Simulation summary

1. Ta4Ir5Zn (P4/mmm), (101) surface, 11.4 Å film: PBEsol work function 4.41 eV
2. Cs2PbCl2At2 (I4/mmm), (100) surface, 5.7 Å film: HSEsol electron affinity (EA) 2.26 eV
3. tungsten ditelluride (WTe2) (Pnma, No. 62): rev-vdW-DF2 DOS near E_F (about ±0.4 eV) 0.266 states/eV per atom
4. Ti6RuCu5 (0 1 0) (Cmm2, No. 35), 6.5 Å film: LDA DOS near E_F (about ±0.2 eV) 0.854 states/eV per atom